Calculations on an oxygen interstitial (O_i) in MgO (magnesium monoxide) in #225 (charge -1, spin 1/2, about D3d symmetry, nucleus: Mg with 6 O at 1.85 to 2.25 Å, 1.85 Å from the atom with the most spin, mean of 6 alike) with r2SCAN on HSE06 geometries (remark: this charge is never the stable one) yield a CQ(²⁵Mg) of -19.0 MHz and a spin-up minus spin-down electron count in the atom's Voronoi cell of -0.003 electrons.